DFT results

| compound | space group | case | method | remark | result |
|---|---|---|---|---|---|
| CeHf7O16 | P-1 | holes | HSE06 | - | 600 K Seebeck coefficient when doped to 1e+18 carriers per cubic centimeter 721 μV/K; 600 K Seebeck coefficient when doped to 1e+19 carriers per cubic centimeter 523 μV/K; 600 K Seebeck coefficient when doped to 1e+20 carriers per cubic centimeter 323 μV/K; 600 K Seebeck coefficient when doped to 1e+21 carriers per cubic centimeter 116 μV/K |
| Na2CN2 (sodium cyanamide) | C2/m | electrons | HSE06 + spin-orbit coupling | - | 600 K Seebeck coefficient when doped to 1e+18 carriers per cubic centimeter -538 μV/K; 600 K Seebeck coefficient when doped to 1e+19 carriers per cubic centimeter -341 μV/K; 600 K Seebeck coefficient when doped to 1e+20 carriers per cubic centimeter -158 μV/K; 600 K Seebeck coefficient when doped to 1e+21 carriers per cubic centimeter -43 μV/K |
| As2S2Se | P21/c | holes | r²SCAN + spin-orbit coupling | The undoped crystal's own electrons and holes change the coefficient by 10 μV/K or more up to 10¹⁸ per cm³ at 900 K, and the second set's often at heavier doping and lower temperature too. Those values hang on the gap, and on giving electrons and holes the same relaxation time. r2SCAN usually makes a gap too narrow. HSE06 gives these bands a gap of 1.80 eV | 600 K Seebeck coefficient when doped to 1e+18 carriers per cubic centimeter 659 μV/K; 600 K Seebeck coefficient when doped to 1e+19 carriers per cubic centimeter 461 μV/K; 600 K Seebeck coefficient when doped to 1e+20 carriers per cubic centimeter 269 μV/K; 600 K Seebeck coefficient when doped to 1e+21 carriers per cubic centimeter 106 μV/K |
| AsCaO6Sb | P-31c | electrons | HSE06 + spin-orbit coupling | - | 600 K Seebeck coefficient when doped to 1e+18 carriers per cubic centimeter -477 μV/K; 600 K Seebeck coefficient when doped to 1e+19 carriers per cubic centimeter -283 μV/K; 600 K Seebeck coefficient when doped to 1e+20 carriers per cubic centimeter -114 μV/K |
| CaO8P2Ti | C2/m | holes | HSE06 + spin-orbit coupling | - | 600 K Seebeck coefficient when doped to 1e+18 carriers per cubic centimeter 780 μV/K; 600 K Seebeck coefficient when doped to 1e+19 carriers per cubic centimeter 581 μV/K; 600 K Seebeck coefficient when doped to 1e+20 carriers per cubic centimeter 383 μV/K; 600 K Seebeck coefficient when doped to 1e+21 carriers per cubic centimeter 184 μV/K |
| BaCa3N12O6Si10 | P1 | electrons | r²SCAN + spin-orbit coupling | - | 600 K Seebeck coefficient when doped to 1e+18 carriers per cubic centimeter -578 μV/K; 600 K Seebeck coefficient when doped to 1e+19 carriers per cubic centimeter -380 μV/K; 600 K Seebeck coefficient when doped to 1e+20 carriers per cubic centimeter -186 μV/K; 600 K Seebeck coefficient when doped to 1e+21 carriers per cubic centimeter -35 μV/K |
| FInS4Sb2 | C2/m | electrons | HSE06 + spin-orbit coupling | - | 600 K Seebeck coefficient when doped to 1e+18 carriers per cubic centimeter -514 μV/K; 600 K Seebeck coefficient when doped to 1e+19 carriers per cubic centimeter -319 μV/K; 600 K Seebeck coefficient when doped to 1e+20 carriers per cubic centimeter -143 μV/K; 600 K Seebeck coefficient when doped to 1e+21 carriers per cubic centimeter -58 μV/K |
| Zn2GaO2N | Cmc21 | electrons | HSE06 + spin-orbit coupling | - | 600 K Seebeck coefficient when doped to 1e+18 carriers per cubic centimeter -392 μV/K; 600 K Seebeck coefficient when doped to 1e+19 carriers per cubic centimeter -203 μV/K; 600 K Seebeck coefficient when doped to 1e+20 carriers per cubic centimeter -66 μV/K |